First-principles data

* O6Rb4RuTi (Amm2): r2SCAN+U formation energy -2.00 eV/atom
* iron(II) iodide (Pnnm): r2SCAN+U magnetization M 0.00 μB per atom
* perite (BiClO2Pb): HSE06 hybrid DFT formation energy -1.24 eV/atom
* AuLi2Sb (F-43m): HSEsol formation energy -0.60 eV/atom
* LuS8TlZr3 (R-3m): r2SCAN+rVV10 formation energy -1.75 eV/atom
* germylrubidium (Pnma), gap: HSE06, wavelength: 589, thickness: 500: r2SCAN+rVV10 with independent particles and HSE06's gap, at 589 nm n at 589 nm (for ħω < direct E_g) 1.99, birefringence at 589 nm (if below the direct band gap) 0.055
* Co2In5Zr4 (P2/m): r2SCAN meta-GGA crystal density 7.86 g/cm³, energy above the lowest-energy combination of other phases -8 meV/atom, atomization energy per atom 4.42 eV/atom, density of states at the Fermi level 0.34 per eV per atom
* Ba3AgZnP3 (P21/m): r2SCAN+rVV10 magnetization M 0.00 μB per atom